| Compound | System | Functional | Remark | Result |
|---|---|---|---|---|
| non-crystalline Ga-Zn oxide of metal composition Ga:Zn = 2:1 | O atom (neighbours Ga at 1.84 Å (which has 4 O), Ga at 1.87 Å (4 O), Zn at 2.06 Å (2 O); 3.32 Å from the defect) at an O vacancy (charge 0; the missing O was bonded to 2 Ga and 2 Zn; nearest metals Zn at 1.6 Å, Zn at 1.6 Å, Ga at 1.9 Å, Ga at 2.5 Å and Ga at 3.5 Å) | DFT (r2SCAN) | such values missed their lab check; a learned potential made the glass | ¹⁷O quadrupole coupling C_Q (eQV_zz/h) 5.49 MHz; quadrupolar asymmetry 0.85 |
| polar orthorhombic (Pca21) ZrO2 with Ba on 3.12% of the cation sites and W on 3.12% of the cation sites | stress-free, one quasi-random Zr30BaWO64 cell, uniform polarization reversal through the tetragonal structure | r²SCAN+rVV10 | - | volume per cation at the transition state 34.65 Å³; calculated bandgap energy (at the transition state) 3.13 eV |
| non-crystalline Ga-Zn oxide of metal composition Ga:Zn = 5:1 | Ga atom (bonded to 4 O at 1.81 to 1.88 Å) (the 4th highest in coupling of 4 such), defect-free, quenched sample 6 | r²SCAN with semicore states | such values missed their lab check; a learned potential made the glass | ⁷¹Ga quadrupole coupling C_Q (eQV_zz/h) -14.2 MHz |
| amorphous InGaZnO4 (cooled at 3 K/ps) | O atom (bonded to 1 Ga and 2 Zn; 3.84 Å from the defect) at an O vacancy (charge +2; the missing O was bonded to 3 Ga; nearest metals Ga at 1.6 Å, Ga at 2.1 Å, Ga at 2.7 Å, Ga at 2.7 Å and In at 3.2 Å) | DFT (r2SCAN) | such values missed their lab check; a learned potential made the glass; includes a lasting rearrangement of the glass | ¹⁷O quadrupole coupling C_Q (eQV_zz/h) 3.11 MHz; quadrupolar asymmetry 0.25 |